First-principles data

With r²SCAN+rVV10, we obtain for SrCdGeCl6 [P42nm] a first-neighbor distance r(Cd–Cl) of 2.63 angstrom, a first-neighbor distance r(Ge–Cl) of 2.64 angstrom and a first-neighbor distance r(Sr–Cl) of 2.85 angstrom.